Tl2PbPo2 in R-3m
functional: HSE06
theoretical minimum direct band gap: 0.92 eV
bandgap calculated with spin–orbit coupling (SOC): 0.00 eV

AlVF6 in R-3
functional: HSE06
theoretical minimum direct band gap: 3.79 eV

AuIrSe4 in P2/m
functional: HSE06
theoretical minimum direct band gap: 1.30 eV
bandgap calculated with spin–orbit coupling (SOC): 0.67 eV
theoretical minimum direct band gap with spin-orbit coupling: 1.31 eV

Cs2Ga3(As3O10)(AsO4)2 in C2/c, No. 15
functional: HSE06
theoretical minimum direct band gap: 4.82 eV
bandgap calculated with spin–orbit coupling (SOC): 4.76 eV

Cs2RbHgF5 in Immm, No. 71
functional: r2SCAN
theoretical minimum direct band gap: 3.41 eV
bandgap calculated with spin–orbit coupling (SOC): 2.93 eV

LiCa3SbO6 in R-3c, No. 167
functional: GW (G₀W₀@r2SCAN)
theoretical minimum direct band gap: 6.68 eV
Z(VBM): 0.78
QP weight at the CBM: 0.84
bandgap calculated with spin–orbit coupling (SOC): 6.34 eV
theoretical minimum direct band gap with spin-orbit coupling: 6.68 eV

Tl2SeS2 in Cmc21, No. 36
functional: HSE06
theoretical minimum direct band gap: 1.37 eV
bandgap calculated with spin–orbit coupling (SOC): 1.11 eV
theoretical minimum direct band gap with spin-orbit coupling: 1.28 eV

YbInBr3 in Cmcm, No. 63
functional: HSE06
theoretical minimum direct band gap: 2.36 eV
bandgap calculated with spin–orbit coupling (SOC): 1.72 eV
theoretical minimum direct band gap with spin-orbit coupling: 1.72 eV